Q: What does SevenNet-0 (machine-learned potential) give for BaMg2P2O8 in P-3?
A: The frequency of the lowest Γ-point optical mode (negative values denote imaginary frequencies) is 73.28 cm⁻¹.

Task: estimate the PET-OMAD-S (machine-learned potential) result for tetragonal Zr₂Pt₂GaSb in I4̄2d, #122.
Answer: frequency of the lowest Γ-point optical mode (negative values denote imaginary frequencies) 97.64 cm⁻¹

Task: estimate the MACE-MPA-0 (machine-learned potential) result for Ca2LuSbO6 in R-3.
Answer: frequency of the lowest Γ-point optical mode (negative values denote imaginary frequencies) 57.33 cm⁻¹

Q: What does MACE-MPA-0 (machine-learned potential) give for tetragonal Cu₂ZnBr₄ in I4̄2m, #121?
A: The frequency of the lowest Γ-point optical mode (negative values denote imaginary frequencies) is 44.18 cm⁻¹.

Task: estimate the PET-OMAD-S (machine-learned potential) result for monoclinic Ti₈C₂N₃ in C2/m, #12.
Answer: frequency of the lowest Γ-point optical mode (negative values denote imaginary frequencies) 234.3 cm⁻¹

Task: estimate the DFT-PBEsol result for trigonal Mg₂ScPd₂ in P3̄m1, #164.
Answer: frequency of the lowest Γ-point optical mode (negative values denote imaginary frequencies) 121.8 cm⁻¹

Task: estimate the PET-OMat-S (machine-learned potential) result for tetragonal YInBi₂ in P4/mmm, #123.
Answer: frequency of the lowest Γ-point optical mode (negative values denote imaginary frequencies) 33.65 cm⁻¹

Q: What does MACE-MPA-0 (machine-learned potential) give for hexagonal Nb₄AuSiC₂ in P6̄m2, #187?
A: The frequency of the lowest Γ-point optical mode (negative values denote imaginary frequencies) is 62.59 cm⁻¹.

Task: estimate the DFT-PBEsol result for tetragonal AgZn₂Ga in P4/mmm, #123.
Answer: frequency of the lowest Γ-point optical mode (negative values denote imaginary frequencies) 88.16 cm⁻¹

Q: What does DFT-PBEsol give for PtNiF2 in R-3m?
A: The frequency of the lowest Γ-point optical mode (negative values denote imaginary frequencies) is 25.05 cm⁻¹.

Q: What does DFT-PBEsol give for Nb4WSi3 in I4/mcm?
A: The frequency of the lowest Γ-point optical mode (negative values denote imaginary frequencies) is 112.4 cm⁻¹.

Q: What does PET-OMat-S (machine-learned potential) give for rhombohedral Rh₄NiSi₂ in R3̄m, #166?
A: The frequency of the lowest Γ-point optical mode (negative values denote imaginary frequencies) is 134.9 cm⁻¹.

Task: estimate the PET-OMat-S (machine-learned potential) result for Rh2Au3Zn4 in P-3m1.
Answer: frequency of the lowest Γ-point optical mode (negative values denote imaginary frequencies) 51.68 cm⁻¹

Task: estimate the DFT-PBEsol result for tetragonal RbNaSe in P4/nmm, #129.
Answer: frequency of the lowest Γ-point optical mode (negative values denote imaginary frequencies) 60.60 cm⁻¹, relative permittivity ε_r (electronic contribution, averaged over directions) 4.008, long-wavelength refractive index n_∞ averaged over polarisation directions 2.002 and birefringence (n_e − n_o) -0.007

Q: What does DFT-PBEsol give for orthorhombic SrZnGa₂ in Cmcm, #63?
A: The frequency of the lowest Γ-point optical mode (negative values denote imaginary frequencies) is 71.18 cm⁻¹.

Task: estimate the DFT-PBEsol result for tetragonal BaSrMg₂Bi₄ in I4mm, #107.
Answer: frequency of the lowest Γ-point optical mode (negative values denote imaginary frequencies) -60.80 cm⁻¹